- amorphous SiO2 with 4.1 OH per nm², bis(tert-butylimido)bis(dimethylamido)molybdenum adsorbed on a full inhibitor layer of butylphosphonic acid (bound by BuPO3H2 + OH* → PC4H10O3* + H2O; 3.4 per nm²), less one molecule per cell,, 1.45 nm² cell: transition-state theory on rev-vdW-DF2//r2SCAN+rVV10 (remark: not checked against measurements; one patch of a glass that a learned potential made; the slab has a lower form; with estimated vibrations) Arrhenius parameter E$_{a}$ of molecular desorption at 250 °C 0.85 eV, log10 of the molecular desorption rate constant in s⁻¹ at 150 °C 9.6, log10 of the molecular desorption rate constant in s⁻¹ at 250 °C 11.6, log10 of the molecular desorption rate constant in s⁻¹ at 350 °C 12.8
- W(110) (clean surface), H2O adsorbed on a full inhibitor layer of chlorotrimethylsilane (bound by SiMe3Cl → SiC3H9* + Cl*; 2.0 per nm²), 1.48 nm² cell: transition-state theory on rev-vdW-DF2//r2SCAN+rVV10 (remark: r2SCAN+rVV10 missed its lab check on layers' densities and losses; includes a rearrangement of the surface) Arrhenius parameter E$_{a}$ of molecular desorption at 250 °C 0.41 eV, log10 of the molecular desorption rate constant in s⁻¹ at 150 °C 11.1, log10 of the molecular desorption rate constant in s⁻¹ at 250 °C 12.1, log10 of the molecular desorption rate constant in s⁻¹ at 350 °C 12.7, log10 of the molecular desorption rate constant in s⁻¹ at 450 °C 13.1
- Ru(0001) (clean surface), bis(ethylbenzene)molybdenum adsorbed, 1.01 nm² cell: transition-state theory on rev-vdW-DF2//r2SCAN+rVV10 (remark: this method missed its lab check on desorption; a structure isn't fully relaxed; crowded by its periodic images; the adsorbed molecule has a nearly broken bond) Arrhenius parameter E$_{a}$ of molecular desorption at 250 °C 2.89 eV, log10 of the molecular desorption rate constant in s⁻¹ at 150 °C -15.9, log10 of the molecular desorption rate constant in s⁻¹ at 250 °C -9.3, log10 of the molecular desorption rate constant in s⁻¹ at 350 °C -4.8, log10 of the molecular desorption rate constant in s⁻¹ at 450 °C -1.7
- amorphous HfO$_{2}$ with 6.7 OH per 100 Å² of surface, (dimethylamino)trimethylsilane adsorbed, 1.19 nm² cell: transition-state theory on HSE06-D3(BJ)//r2SCAN+rVV10 (remark: not checked against measurements; one patch of a glass that a learned potential made) Arrhenius parameter E$_{a}$ of molecular desorption at 250 °C 1.14 eV, log10 of the molecular desorption rate constant in s⁻¹ at 150 °C 5.8, log10 of the molecular desorption rate constant in s⁻¹ at 250 °C 8.4, log10 of the molecular desorption rate constant in s⁻¹ at 350 °C 10.1, log10 of the molecular desorption rate constant in s⁻¹ at 450 °C 11.4
- β-Si3N4(0001) with 6.0 OH and 6.0 NH per nm², bis(acetylacetonato)dicarbonylruthenium adsorbed, 1.50 nm² cell: transition-state theory on r2SCAN+rVV10 (remark: not checked against measurements; the slab has a lower form) Arrhenius parameter E$_{a}$ of molecular desorption at 250 °C 0.81 eV, log10 of the pre-exponential factor for molecular desorption in s⁻¹ at 250 °C 19.6, log10 of the molecular desorption rate constant in s⁻¹ at 150 °C 10.0, log10 of the molecular desorption rate constant in s⁻¹ at 250 °C 11.8, log10 of the molecular desorption rate constant in s⁻¹ at 350 °C 13.1
- Mo(110) (clean surface), MoOF4 adsorbed on a full inhibitor layer of butanethiol (bound by BuSH → C4H9S* + ½ H2; 5.9 per nm²), less one molecule per cell,, 1.54 nm² cell: transition-state theory on optB88-vdW//r2SCAN+rVV10 (remark: not checked against measurements; it binds more strongly between the inhibitors; the adsorbed precursor is ionized, so this holds only at about one per cell; with estimated vibrations) Arrhenius parameter E$_{a}$ of molecular desorption at 400 °C 1.28 eV, log10 of the molecular desorption rate constant in s⁻¹ at 250 °C 3.5, log10 of the molecular desorption rate constant in s⁻¹ at 400 °C 6.3, log10 of the molecular desorption rate constant in s⁻¹ at 550 °C 8.0
- amorphous Al$_{2}$O$_{3}$ with 7.2 OH per 100 Å² of surface, MoO2Cl2 adsorbed on a full inhibitor layer of methanethiol (bound by MeSH + OH* → CH3S* + H2O; 4.5 per nm²), less one molecule per cell,, 1.11 nm² cell: transition-state theory on optB88-vdW//r2SCAN+rVV10 (remark: not checked against measurements; one patch of a glass that a learned potential made; the slab has a lower form; with estimated vibrations) Arrhenius parameter E$_{a}$ of molecular desorption at 400 °C 1.37 eV, log10 of the molecular desorption rate constant in s⁻¹ at 250 °C 5.8, log10 of the molecular desorption rate constant in s⁻¹ at 400 °C 8.8, log10 of the molecular desorption rate constant in s⁻¹ at 550 °C 10.7